α-quartz SiO2 in P3221, S on O's site next to interstitial Cu, charge 0, spin 1/2, about C1 symmetry, nucleus: Cu with 2 O at 2.15 to 2.22 Å, 1 S at 2.22 Å and 1 Si at 2.26 Å, part of the defect and with the most spin; PBEsol on HSE06 geometries (remark: this charge is never the stable one); net spin on the atom (in its Voronoi cell): 0.319 electrons
zinc-blende GaP, point defect Ga_P, charge 0, spin 1, about C3v symmetry, nucleus: P with 4 Ga at 2.36 Å, 7.72 Å from the atom with the most spin, mean of 6 alike; HSE06 (remark: the ground state is unsure); net spin on the atom (in its Voronoi cell): 0.017 electrons; net s spin on the atom (in its PAW sphere): 0.001 electrons; net p spin on the atom (in its PAW sphere): 0.010 electrons
ZB InP, point defect Mn_In, charge -1, spin 5/2, about Td symmetry, nucleus: P with 4 In at 2.55 to 2.57 Å, 6.43 Å from the atom with the most spin, mean of 12 alike; DD-PBE0 on HSE06 geometries; net spin on the atom (in its Voronoi cell): 0.007 electrons
alpha-Al2O3, C_Al–La_Al center, charge -2, spin 1/2, about C1 symmetry, nucleus: La with 10 O at 2.13 to 3.09 Å and 1 C at 2.78 Å, part of the defect, 2.78 Å from the atom with the most spin; r2SCAN on HSE06 geometries; net spin on the atom (in its Voronoi cell): 0.009 electrons
4H-SiC in P63mc, Os on Si's site, 4H polytype, charge +1, spin 1/2, on the quasi-cubic site of Si, about Cs symmetry, nucleus: C with 3 Si at 1.90 Å and 1 Os at 1.97 Å, 1.97 Å from the atom with the most spin; r2SCAN on HSE06 geometries; net spin on the atom (in its Voronoi cell): 0.031 electrons
ordered Hf0.5Zr0.5O2 in Pc, Al_Hf–Al_Zr center, polar orthorhombic phase, Hf and Zr in alternate (001) planes, charge -1, spin 1/2, about C1 symmetry, nucleus: Hf with 7 O at 2.00 to 2.42 Å, 2.42 Å from the atom with the most spin; r2SCAN on HSE06 geometries (remark: this charge is never the stable one); net spin on the atom (in its Voronoi cell): -0.008 electrons
monoclinic HfO2, Nb_Hf–Sn_Hf center, charge 0, spin 1/2, about C1 symmetry, nucleus: Hf with 7 O at 2.05 to 2.25 Å, 3.4 Å from the atom with the most spin; DD-PBE0 on HSE06 geometries; net spin on the atom (in its Voronoi cell): 0.007 electrons
β-Si3N4, C_N–Si_N center, charge +1, spin 1/2, on the N site with 3 Si at a mean 1.73 Å and the N site with 3 Si at a mean 1.73 Å, about C1 symmetry, nucleus: C with 4 Si at 1.86 to 1.88 Å, part of the defect, 1.88 Å from the atom with the most spin; r2SCAN on HSE06 geometries (remark: this charge is never the stable one); net spin on the atom (in its Voronoi cell): 0.002 electrons
wurtzite AlN in P63mc, Hf on Al's site next to Ti on Al's site, charge 0, spin 1, about C1 symmetry, nucleus: Hf with 4 N at 2.02 to 2.09 Å, part of the defect, 2.91 Å from the atom with the most spin; PBEsol on HSE06 geometries; net spin on the atom (in its Voronoi cell): 0.288 electrons
tetragonal rutile SnO2, Nb_Sn–Zn_Sn center, charge 0, spin 1/2, about Cs symmetry, nucleus: Sn with 6 O at 2.04 to 2.09 Å, 4.82 Å from the atom with the most spin, mean of 2 alike; DD-PBE0 on HSE06 geometries; net spin on the atom (in its Voronoi cell): 0.000 electrons
A-type La2O3, point defect Ni_La, charge -1, spin 1, about C3v symmetry, nucleus: La with 7 O at 2.37 to 2.86 Å, 3.94 Å from the atom with the most spin, mean of 6 alike; DD-PBE0 on HSE06 geometries; net spin on the atom (in its Voronoi cell): 0.002 electrons
B1 MgO, B_Mg–Ti_Mg center, charge -1, spin 1, about Cs symmetry, nucleus: Ti with 6 O at 2.08 to 2.28 Å and 1 B at 2.17 Å, part of the defect and with the most spin; HSE06; net spin on the atom (in its Voronoi cell): 1.298 electrons; net s spin on the atom (in its PAW sphere): 0.008 electrons; net p spin on the atom (in its PAW sphere): 0.010 electrons; net d spin on the atom (in its PAW sphere): 1.250 electrons
diamond cubic Si in Fd-3m, Au_Si–Sb_Si center, charge 0, spin 1, about C3v symmetry, nucleus: Si with 4 Si at 2.36 Å, 5.9 Å from the atom with the most spin, mean of 6 alike; r2SCAN on HSE06 geometries (remark: the ground state is unsure); net spin on the atom (in its Voronoi cell): 0.035 electrons
hafnon (HfSiO4), Al_Si–Ti_Hf center, charge 0, spin 1/2, about Cs symmetry, nucleus: Si with 4 O at 1.61 to 1.64 Å, 3.88 Å from the atom with the most spin; HSE06; net spin on the atom (in its Voronoi cell): 0.000 electrons
rutile GeO2 in P42/mnm, point defect Os_Ge, charge 0, spin 1, about D2h symmetry, nucleus: Os with 6 O at 1.95 to 1.97 Å, part of the defect and with the most spin; r2SCAN on HSE06 geometries; net spin on the atom (in its Voronoi cell): 1.385 electrons
C in Fd-3m, Ni on C's site, charge -1, spin 3/2, about Td symmetry, nucleus: C with 4 C at 1.50 to 1.55 Å, 2.56 Å from the atom with the most spin, mean of 12 alike; r2SCAN on HSE06 geometries; net spin on the atom (in its Voronoi cell): 0.009 electrons
zinc-blende GaAs in F-43m, Be_Ga–V_As center, charge +1, spin 1/2, about Cs symmetry, nucleus: Ga with 3 As at 2.40 to 2.41 Å, 4.22 Å from the atom with the most spin, mean of 2 alike; DD-PBE0 on HSE06 geometries (remark: this charge is never the stable one); net spin on the atom (in its Voronoi cell): 0.100 electrons
C-type Y2O3, point defect Hf_Y, charge 0, spin 1/2, on the Y site with 6 O at a mean 2.28 Å, about C1 symmetry, nucleus: Y with 6 O at 2.24 to 2.38 Å, 3.81 Å from the atom with the most spin; PBEsol on HSE06 geometries; net spin on the atom (in its Voronoi cell): 0.118 electrons
ZnGaInO4 in P2/m, N_O–W_In center, Ga and Zn ordered in rows, charge +1, spin 1/2, on the In site with 6 O at a mean 2.19 Å and the O site with 1 Ga and 3 In at a mean 2.15 Å, about Cs symmetry, nucleus: O with 1 W at 2.02 Å, 1 Zn at 2.04 Å and 2 In at 2.22 to 2.23 Å, 2.02 Å from the atom with the most spin, mean of 2 alike; r2SCAN on HSE06 geometries (remark: sensitive to the k-mesh); net spin on the atom (in its Voronoi cell): 0.039 electrons
baddeleyite (ZrO2), point defect Os_Zr, charge 0, spin 1, about C1 symmetry, nucleus: Zr with 7 O at 2.04 to 2.31 Å, 3.41 Å from the atom with the most spin; HSE06; net spin on the atom (in its Voronoi cell): 0.003 electrons; net s spin on the atom (in its PAW sphere): 0.002 electrons; net d spin on the atom (in its PAW sphere): 0.002 electrons
diamond-cubic Ge, In_Ge–V_Ge center, at the measured lattice, charge -2, spin 1/2, about C2h symmetry, nucleus: Ge with 4 Ge at 2.44 to 2.45 Å, 4.13 Å from the atom with the most spin, mean of 4 alike, the higher in isotropic coupling's size of 2 such; HSE06 (remark: probably depends on the cell's size; sensitive to the k-mesh); net spin on the atom (in its Voronoi cell): 0.015 electrons; net s spin on the atom (in its PAW sphere): 0.001 electrons; net p spin on the atom (in its PAW sphere): 0.009 electrons
beta-Ga2O3, Ca_Ga–Fe_Ga center, charge -1, spin 5/2, on the Ga site with 6 O at a mean 2.00 Å and the Ga site with 6 O at a mean 2.00 Å, about C1 symmetry, nucleus: O with 2 Ga at 1.82 to 1.92 Å and 1 Fe at 1.98 Å, 1.98 Å from the atom with the most spin; r2SCAN on HSE06 geometries; net spin on the atom (in its Voronoi cell): 0.136 electrons
wurtzite GaN, point defect Pd_Ga, charge -1, spin 1, about Cs symmetry, nucleus: Pd with 4 N at 2.14 to 2.16 Å, part of the defect and with the most spin; DD-PBE0 on HSE06 geometries; net spin on the atom (in its Voronoi cell): 1.167 electrons
zinc-blende Si0.5Ge0.5 in F-43m, point defect Pt_Si, an ordered alloy, charge +1, spin 1/2, about C3v symmetry, nucleus: Ge with 3 Si at 2.39 to 2.40 Å and 1 Pt at 2.42 Å, 2.42 Å from the atom with the most spin; DD-PBE0 on HSE06 geometries (remark: sensitive to the k-mesh); net spin on the atom (in its Voronoi cell): 0.185 electrons
Si2N2O in Cmc21, Al on Si's site next to Al on Si's site, charge 0, spin 1, about C1 symmetry, nucleus: Si with 1 O at 1.61 Å and 3 N at 1.70 to 1.76 Å, 4.35 Å from the atom with the most spin; PBEsol on HSE06 geometries; net spin on the atom (in its Voronoi cell): -0.002 electrons